Simulation summary

Q: What does DFT-PBEsol give for a (001) surface slab of AlSn4 (thickness ≈ 13 Å, In substituted for the outermost Sn)?
A: The calculated electronic band gap is 0.00 eV.

Q: What does sX-LDA give for the (11-20) surface of CdCN2 (R-3m) (15.9 Å film)?
A: The calculated electronic band gap is 2.87 eV.

Q: What does DFT-HSE06 give for a tetragonal Ra2TeF2(100) slab (I4/mmm) (4.4-Å-thick slab)?
A: The calculated electronic band gap is 2.30 eV.

Task: estimate the DFT (LDA) result for an ultrathin sheet of trigonal NiSe2 (P-3m1) (1L) (remark: doubtful: the gap is so narrow that the bands may be crossed or inverted).
Answer: calculated electronic band gap 0.10 eV